- amorphous SiO2 with 4.1 Si-CH3 groups/nm², N atom (bonded to 3 C; one of 2 alike) of intact adsorbed 1,3-dimethylimidazol-2-ylidene, adsorption density 0.69 nm⁻²: r2SCAN+rVV10 (remark: one small patch, and a learned potential made the glass) length of the shortest nitrogen–carbon bond 1.36 Å, max. N-C bond distance 1.46 Å, height relative to the topmost heavy atom of the surface before adsorption -1.1 Å
- β-Si3N4(0001) (6.0 NH2/nm², 6.0 NH/nm²), N atom (in C9H17HfN2; bonded to 2 C and Hf; accepting an H bond from N; one of 2 alike) of the adsorbed product of the step N-H* + HfCp(NMe2)3 → N-Hf(C5H5)(NMe2)2* + HNMe2, adsorption density 0.67 nm⁻²: r2SCAN+rVV10 (remark: the product may have lower forms) length of the shortest nitrogen–carbon bond 1.45 Å, max. N-C bond distance 1.46 Å, r(N-Hf) 2.07 Å, d(H···A) of the H-bond accepted from N 2.20 Å, height relative to the topmost heavy atom of the surface before adsorption 2.5 Å
- Mo(110), with half a layer of O in threefold hollows (2×1), N atom (in C6H18N3Ti; bonded to 2 C and Ti, and to Mo of the surface) of the adsorbed product of the step Ti(NMe2)4 → Ti(NMe2)3* + NMe2*, coverage 0.89 per nm²: r2SCAN+rVV10 (remark: the product may have lower forms) length of the shortest nitrogen–carbon bond 1.47 Å, max. N-C bond distance 1.48 Å, r(N-Ti) 2.08 Å, nitrogen–molybdenum bond distance to the surface 2.35 Å, height relative to the topmost heavy atom of the surface before adsorption 1.4 Å
- amorphous Al2O3 surface at a coverage of 7.2 OH per nm², N atom (in C12H31N4W; bonded to 2 C and W; accepting an H bond from O) of reacted W(NtBu)2(NMe2)2 (turned into C12H31N4W (with H from the slab, on O)), adsorption density 0.45 nm⁻²: r2SCAN+rVV10 (remark: one small patch, and a learned potential made the glass; the surface is metastable, as it has a lower form; other products may be lower) length of the shortest nitrogen–carbon bond 1.46 Å, max. N-C bond distance 1.47 Å, r(N-W) 2.02 Å, d(H···A) of the H-bond accepted from O 2.01 Å, height relative to the topmost heavy atom of the surface before adsorption 0.9 Å
- hydroxylated monoclinic HfO2(-111), with 2.3 terminal OH and 2.3 bridging OH per nm², N atom (in C6H18HfN3; bonded to 2 C and Hf, and to Hf of the surface; one of 2 alike) of reacted Hf(NMe2)4 (split into C6H18HfN3 (on Hf and O) and C2H7N (with H from the slab, with no bond to the surface)), coverage 0.76 per nm²: r2SCAN+rVV10 (remark: other products may be lower) length of the shortest nitrogen–carbon bond 1.47 Å, max. N-C bond distance 1.48 Å, r(N-Hf) 2.17 Å, nitrogen–hafnium bond distance to the surface 2.35 Å, height relative to the topmost heavy atom of the surface before adsorption 0.6 Å